Computed values

Q: What does MACE-MPA-0 (machine-learned potential) give for YScInAl(110) surface (F-43m) (thickness t = 7.5 Å)?
A: The surface energy is 1.0 J/m2.

Q: What does AM05 give for Ti2TaMn3(110) surface (P4/mmm) (thickness t = 8.4 Å) (remark: doubtful: it includes the strain energy of another functional's geometry)?
A: The surface energy is 3.2 J/m2.

Task: estimate the GGA-PBEsol result for MnFe5Co2(010) surface (Cmm2) (thickness t = 3.9 Å) (remark: doubtful).
Answer: surface energy 2.7 J/m2

Q: What does r2SCAN+D3(BJ) give for Hf2Pt2InSb(110) surface (I-42d) (thickness t = 8.9 Å)?
A: The surface energy is 2.1 J/m2.